First-principles data

1. Al0.9375Ga0.0625As0.875P0.125/GaAs heterojunction on a (001) In0.4375Ga0.5625P substrate: HSE06 with spin–orbit coupling conduction band offset of the second layer with respect to the first layer -0.041 eV, valence band offset of the first layer with respect to the second layer -0.614 eV, theoretical E_g(first layer) 1.977 eV, theoretical E_g(second layer) 1.321 eV
2. InP/InAs0.3125P0.6875 heterojunction on a (001) InP substrate: HSE06 with spin–orbit coupling conduction band offset of the second layer with respect to the first layer -0.148 eV, valence band offset of the first layer with respect to the second layer -0.216 eV, theoretical E_g(first layer) 1.384 eV, theoretical E_g(second layer) 1.020 eV
3. MgS0.75Te0.25/InP on InP(110): HSE06 with spin–orbit coupling (remark: this method failed a lab check: barrier for electrons) conduction band offset of the second layer with respect to the first layer -0.794 eV
4. Ge/GaP0.75Sb0.25 heterojunction on a (110) Ge substrate: HSE06 with spin–orbit coupling (remark: this method failed a lab check: barrier for electrons) conduction band offset of the second layer with respect to the first layer 0.300 eV